First-principles data

1. the reaction CHCCHO* + O* → CHCCO* + OH* on Rh(100): harmonic transition-state theory on rev-vdW-DF2 (remark: this method missed its lab check on barriers) log10 of the forward rate constant in s⁻¹ (200 °C, per site at unit coverages) 2.1, log10 of the forward rate constant in s⁻¹ (300 °C, per site at unit coverages) 4.1, log10 of the forward rate constant in s⁻¹ (400 °C, per site at unit coverages) 5.6, log10 of the backward rate constant in s⁻¹ (300 °C, per site at unit coverages) 3.0
2. reaction Cu(acac)2* + H* → Cu(acac)* + Hacac* on Al/Cu-terminated θ-CuAl2(101), Hacac: acetylacetone (enol), acac: acetylacetonate: harmonic transition-state theory on optB88-vdW//rev-vdW-DF2 (remark: the same calculation in rev-vdW-DF2 missed its lab check on barriers; the path may rise further; the barrier may be far too high, as the path may not begin at the reactant's lowest pose; only an estimate, as no saddle converged) log10 of the forward rate constant in s⁻¹ (200 °C, per site at unit coverages) -1.8, log10 of the forward rate constant in s⁻¹ (300 °C, per site at unit coverages) 0.8, log10 of the forward rate constant in s⁻¹ (400 °C, per site at unit coverages) 2.6, log10 of the backward rate constant in s⁻¹ (300 °C, per site at unit coverages) 7.7
3. reaction Sc(Me-amd)Cp2* → Sc(Me-amd)(Cp)* + (Cp)* on Al/Sc-terminated Al3Sc(111) precovered with 10.3 Sc per nm², 2.03 nm² cell, Me-amd: N,N'-dimethylacetamidinate: harmonic transition-state theory on optB88-vdW//rev-vdW-DF2 (remark: the same calculation in rev-vdW-DF2 missed its lab check on clean surfaces' barriers; the program warned about an electronic state; an adsorbate's ring lies on the surface, and has nearly left its metal; an adsorbed state may be short-lived; it may split as it lands; the path may rise further; only an estimate, as no saddle converged; may be too fast, as any rise to the separated fragments isn't counted) log10 of the forward rate constant in s⁻¹ (200 °C) 11.1, log10 of the forward rate constant in s⁻¹ (300 °C) 11.4, log10 of the forward rate constant in s⁻¹ (400 °C) 11.5
4. the reaction Si2Cl6* → 2 SiCl3* on Si-terminated tetragonal MoSi2(112) precovered with 3.2 N(CH3)2 per nm², 1.24 nm² cell: harmonic transition-state theory on rev-vdW-DF2 (remark: this method missed its lab check on clean surfaces' barriers; DFT didn't follow the whole path; may be too fast, as any rise to the separated fragments isn't counted; further bonds break past the saddle) log10 of the forward rate constant in s⁻¹ (200 °C) -6.3, log10 of the forward rate constant in s⁻¹ (300 °C) -3.2, log10 of the forward rate constant in s⁻¹ (400 °C) -1.0, log10 of the reaction probability per collision from the gas (300 °C, if the layer doesn't block it) -15.5
5. decomposition of surface-bound N2O to surface-bound NO and N on Mo(110) with 10.7 coadsorbed CO per nm², simulation cell of 1.12 nm² in the surface plane: harmonic transition-state theory on r2SCAN+rVV10//rev-vdW-DF2 (remark: the same calculation in rev-vdW-DF2 missed its lab check on clean surfaces' barriers; an adsorbed state may be short-lived; the barrier may be too high, as the path starts above the reactants' lowest state) log10 of the forward rate constant in s⁻¹ (200 °C) 5.1, log10 of the forward rate constant in s⁻¹ (300 °C) 6.6, log10 of the forward rate constant in s⁻¹ (400 °C) 7.6
6. bond cleavage in Si3H8* giving SiH3SiH2SiH2* + H* on Si-terminated C54-TiSi2(111) after preadsorption of 5.9 I atoms nm⁻², simulation cell of 1.36 nm² in the surface plane: harmonic transition-state theory on rev-vdW-DF2 (remark: this method missed its lab check on clean surfaces' barriers; it may split as it lands; the layer has a lower arrangement that the search missed; the layer rearranges into a higher form than its reference, and a lower one may exist) log10 of the forward rate constant in s⁻¹ (200 °C) 4.9, log10 of the forward rate constant in s⁻¹ (300 °C) 6.0, log10 of the forward rate constant in s⁻¹ (400 °C) 6.7
7. surface reaction PH2_ads → PH_ads + H_ads on CoSi2(110), Co/Si termination: harmonic transition-state theory on RPBE//rev-vdW-DF2 log10 of the forward rate constant in s⁻¹ (200 °C) 9.7, log10 of the forward rate constant in s⁻¹ (300 °C) 10.3, log10 of the forward rate constant in s⁻¹ (400 °C) 10.8, log10 of the backward rate constant in s⁻¹ (300 °C, per site at unit coverages) 10.4
8. Cp ligand loss, Al(N(CH3)2)2(C5H5)(ads) → Al(N(CH3)2)2(ads) + C5H5(ads), on the Al-terminated Ni2Al3(10-11) surface: harmonic transition-state theory on r2SCAN+rVV10//rev-vdW-DF2 (remark: the same calculation in rev-vdW-DF2 missed its lab check on barriers; an adsorbate's ring lies on the surface, and has nearly left its metal) log10 of the forward rate constant in s⁻¹ (200 °C) 8.3, log10 of the forward rate constant in s⁻¹ (300 °C) 9.2, log10 of the forward rate constant in s⁻¹ (400 °C) 9.8
9. the reaction Ir(hfac)(CO)2* + O* → Ir(CO)2* + CF3C(O)2CHC(CF3)O* on Ir(100), hfac: hexafluoroacetylacetonate: harmonic transition-state theory on RPBE//rev-vdW-DF2 (remark: only an estimate, as no saddle converged) log10 of the forward rate constant in s⁻¹ (200 °C, per site at unit coverages) -4.3, log10 of the forward rate constant in s⁻¹ (300 °C, per site at unit coverages) -1.3, log10 of the forward rate constant in s⁻¹ (400 °C, per site at unit coverages) 0.8, log10 of the backward rate constant in s⁻¹ (300 °C, per site at unit coverages) -1.8
10. fragmentation of surface-bound Ru(CO)4 into Ru(CO)3 and CO adsorbates on Al-terminated RuAl(100) after preadsorption of 13.0 × 10¹⁴ H atoms/cm², simulation cell of 1.07 nm² in the surface plane: harmonic transition-state theory on rev-vdW-DF2 (remark: this method missed its lab check on clean surfaces' barriers; the layer rearranges into a higher form than its reference, and a lower one may exist; it may split as it lands; the saddle has no imaginary mode on a rigid slab; may be too fast, as any rise to the separated fragments isn't counted) log10 of the forward rate constant in s⁻¹ (200 °C) 11.8, log10 of the forward rate constant in s⁻¹ (300 °C) 11.9, log10 of the forward rate constant in s⁻¹ (400 °C) 12.0
11. decomposition of AlH(CH3)2* to AlH(CH3)* + CH3* on CH3-covered Al/Ni-terminated NiAl(110) at 7.5 CH3/nm², simulation cell of 0.94 nm² in the surface plane: harmonic transition-state theory on r2SCAN+rVV10//rev-vdW-DF2 (remark: the same calculation in rev-vdW-DF2 missed its lab check on clean surfaces' barriers; the layer rearranges into a lower form than its reference; an adsorbed state may be short-lived; the barrier may be far too high, as the path may not begin at the reactant's lowest pose; counts from the reactant's rearranged layer; the top may be too high, as its layer is in a higher form than the reactant's) log10 of the forward rate constant in s⁻¹ (200 °C) 4.9, log10 of the forward rate constant in s⁻¹ (300 °C) 6.2, log10 of the forward rate constant in s⁻¹ (400 °C) 7.2
12. reaction W((CH3)3CN)2(N(CH3)2)2* → W((CH3)3CN)(N(CH3)2)2* + (CH3)3CN* on W(110): harmonic transition-state theory on RPBE//rev-vdW-DF2 log10 of the forward rate constant in s⁻¹ (200 °C) 10.4, log10 of the forward rate constant in s⁻¹ (300 °C) 10.9, log10 of the forward rate constant in s⁻¹ (400 °C) 11.3, log10 of the backward rate constant in s⁻¹ (300 °C, per site at unit coverages) -8.3, log10 of the reaction probability per collision from the gas (300 °C) -7.1